Simulation summary

Q: What does HSE06@PBE give for a sheet of WPCl (remark: doubtful: the step to a band edge, which was taken from another method's bands, may not hold here)?
A: The computed minimum vertical band gap is 1.640 eV.